We ran r2SCAN-D4//ωB97X-D3(BJ) on SiF(NH2)⁺ formation from gas-phase SiF2(NH2) (e⁻ + SiF2(NH2) → SiF(NH2)⁺ + F + 2e⁻) (remark: not checked against measurements) and found that its 0 K thermochemical threshold energy is 13.84 eV.
We ran r2SCAN-D4//ωB97X-D3(BJ) on the gas-phase ion-pair formation e⁻ + Hdmpd → CH3C(CH)CH3⁺ (rearranged) + CH3CCH2⁻ + e⁻ (parent molecule: 2,4-dimethyl-1,3-pentadiene) (remark: not checked against measurements) and found that its 0 K thermochemical threshold energy is 11.01 eV.
We ran PBE0-D3(BJ)//ωB97X-D3(BJ) on the gas-phase dissociative ionization e⁻ + Ru(dmbd) → Ru + dmbd⁺ + 2 e⁻ (dmbd: 2,3-dimethylbutadiene) (remark: not checked against measurements; an atom's spin-orbit lowering may be too small) and found that its 0 K thermochemical threshold energy is 10.60 eV.
When the gas-phase ion-pair formation e⁻ + TaF5(NHMe2) → TaF5⁻ + HNMe2⁺ + e⁻ is calculated with PBE0-D3(BJ)//ωB97X-D3(BJ) (remark: not checked against measurements), the 0 K thermochemical threshold energy is 8.37 eV.
When the gas-phase ion-pair formation e⁻ + ZrEtCl3 → ZrEtCl2⁺ + Cl⁻ + e⁻ is calculated with CCSD(T)//ωB97X-D3(BJ) (remark: not checked against measurements), the 0 K thermochemical threshold energy is 8.37 eV.
We ran B2GP-PLYP-D3(BJ)//ωB97X-D3(BJ) on the electron-induced dipolar dissociation of gaseous Ge(SH)2 into Ge(SH)⁺ and SH⁻ (remark: not checked against measurements) and found that its 0 K thermochemical threshold energy is 8.38 eV.
When the gas-phase electron-impact dissociative ionization SeOF2 + e⁻ → O⁺ + SeF2 + 2e⁻ is calculated with ωB97M-V//ωB97X-D3(BJ) (remark: not checked against measurements), the 0 K thermochemical threshold energy is 18.19 eV.
We ran B2GP-PLYP-D3(BJ)//ωB97X-D3(BJ) on the gas-phase dissociative ionization e⁻ + YCl3(OMe2) → YCl2(OMe2)⁺ + Cl + 2 e⁻ (remark: not checked against measurements) and found that its 0 K thermochemical threshold energy is 11.06 eV.
We ran r2SCAN-D4//ωB97X-D3(BJ) on the gas-phase dipolar dissociation e⁻ + Fe(C6H6) → C6H6⁺ + Fe⁻ + e⁻ (remark: not checked against measurements) and found that its 0 K thermochemical threshold energy is 9.76 eV.
When the gas-phase dissociative ionization e⁻ + SiMe2Cl2 → SiMe2Cl + Cl⁺ + 2 e⁻ is calculated with B2GP-PLYP-D3(BJ)//ωB97X-D3(BJ) (remark: not checked against measurements), the 0 K thermochemical threshold energy is 17.76 eV.
When the gas-phase ion-pair formation e⁻ + FeCp(NH2) → FeCp⁺ + NH2⁻ + e⁻ is calculated with r2SCAN-D4//ωB97X-D3(BJ) (remark: not checked against measurements), the 0 K thermochemical threshold energy is 9.67 eV.
We ran r2SCAN-D4//ωB97X-D3(BJ) on the gas-phase ion-pair formation e⁻ + Pt(CO)2(PH3) → Pt(CO)2⁻ + PH3⁺ + e⁻ (remark: not checked against measurements) and found that its 0 K thermochemical threshold energy is 9.52 eV.